Q: What does PBEsol give for a Zn atom occupying an Al lattice site (Zn(Al)) (site 1 of 2) in Al2GaBSb4 in P3m1, #156 (on 1 of 8 sublattice sites)?
A: The substitution energy is 0.2 eV.